Simulation summary

[DFT (PBEsol)] Cd5ZnO6 in P-3m1, +1.5% biaxial strain in the (0001) plane: cell volume per atom = 12.6 Å^3/atom